Computed values

Q: What does PBEsol+D3(BJ)-ATM give for hexagonal AlCu (space group P6̄m2, #187)?
A: The electronic density of states near the Fermi level (within about 0.2 eV) is 0.228 states/eV per atom.

Q: What does DFT-LDA give for HgBiS2 (space group P3m1)?
A: The electronic density of states near the Fermi level (within about 0.2 eV) is 0.403 states/eV per atom and the mean Fermi velocity ⟨vF⟩ is 4.518 10⁵ m/s.

Q: What does TPSS give for tetragonal ZrTaCN (space group P4/mmm, #123) (under uniaxial strain of +1.6% in the [001] direction)?
A: The electronic density of states near the Fermi level (within about 0.2 eV) is 0.340 states/eV per atom and the mean Fermi velocity ⟨vF⟩ is 8.432 10⁵ m/s.

Q: What does DFT-LDA give for Sr2ZrNbO6 (space group P4/mmm)?
A: The electronic density of states near the Fermi level (within about 0.2 eV) is 0.209 states/eV per atom.